Simulation summary

1. rock-salt SrO, +1.5% (001) biaxial strain: GLLB-SC (remark: doubtful) hole effective mass (harmonic mean over directions) 1.083 m_e
2. cristobalite-type BAsO4 in I-4, tetragonal, at 9 GPa: r2SCAN meta-GGA (remark: doubtful) hole effective mass (harmonic mean over directions) 2.802 m_e
3. GaP, -0.75% (001) biaxial strain: DFT (PBE) hole effective mass (harmonic mean over directions) 0.216 m_e [lab value: unstrained GaP (F-43m): hole mass = 0.6 m_e (single value)]
4. ZnO, +1.5% (0001) biaxial strain: DFT (PBE) hole effective mass (harmonic mean over directions) 0.395 m_e, E(ε) − E(0) 3.545 meV/atom, mean in-plane stress σ∥ (positive = tensile) 2.994 GPa [lab value: unstrained ZnO (wurtzite, P63mc): hole mass = 0.59 m_e]
5. InGaAs2 in R3m, rhombohedral, constrained to the InGaP2 lattice: DFT (PBEsol) (remark: doubtful: the gap is so narrow that the bands may be inverted) hole effective mass (harmonic mean over directions) 0.067 m_e
6. AlB2N3 in I-4m2, tetragonal, -0.5% (100) biaxial strain: GLLB-SC hole effective mass (harmonic mean over directions) 0.739 m_e
7. Ga2S3 in R-3c, rhombohedral: PBE+D3 hole effective mass (harmonic mean over directions) 0.562 m_e
8. rock-salt BaS: r2SCAN meta-GGA hole effective mass (harmonic mean over directions) 0.626 m_e
9. MgInAlO4 in R3m, rhombohedral: r2SCAN meta-GGA hole effective mass (harmonic mean over directions) 2.527 m_e
10. HfNiGe in F-43m: LDA (VWN) hole effective mass (harmonic mean over directions) 0.538 m_e
11. CaMg2Sb2 in P-3m1, trigonal, at 3 GPa: DFT (PBEsol) hole effective mass (harmonic mean over directions) 0.208 m_e
12. AlAs, -0.5% [001] uniaxial strain: DFT (PBEsol) hole effective mass (harmonic mean over directions) 0.229 m_e, polycrystalline shear modulus in the Voigt-Reuss-Hill approximation 39.60 GPa, Hill-averaged Young's modulus 100.6 GPa, E(ε) − E(0) 0.134 meV/atom, uniaxial stress (+ tensile, − compressive) -0.358 GPa [lab value: unstrained AlAs (F-43m): shear modulus = 44 GPa, Young's modulus = 116 GPa]
13. NaSbF6 in Fm-3m, cubic, +1.5% [111] uniaxial strain: r2SCAN meta-GGA (remark: doubtful) hole effective mass (harmonic mean over directions) 4.845 m_e
14. AgGaS2 in I-42d, on the lattice of AgGaSe2: DFT (PBE) hole effective mass (harmonic mean over directions) 0.299 m_e
15. ScAlN2 in R3m, rhombohedral, +0.8% [1-100] uniaxial strain: DFT-LDA (remark: doubtful) hole effective mass (harmonic mean over directions) 2.165 m_e
16. pyrite FeS2: DFT (PBEsol) (remark: doubtful: the gap is so narrow that the bands may be inverted) hole effective mass (harmonic mean over directions) 1.671 m_e